First-principles data

Compound; Space group; Case; Method; Surface energy σ [J/m^2]
anatase HfO2; I41/amd; (110) surface, 8.4 Å film; DFT (r2SCAN); 1.89